crystal, case, functional, remark, isotropic hyperfine parameter a(⁶⁹Ga) [MHz], ⁶⁹Ga anisotropic hyperfine parameter b (A∥ = a + 2b) [MHz]
wurtzite gallium mononitride, "Zn–F complex (Zn_Ga–Fᵢ), charge -1, spin 1/2, about Cs symmetry, nucleus: Ga with 4 N at 1.94 to 1.95 Å, 4.14 Å from the atom with the most spin, mean of 2 alike", DD-PBE0 on HSE06 geometries, the isotropic part lacks core polarization, -3.02, 1.69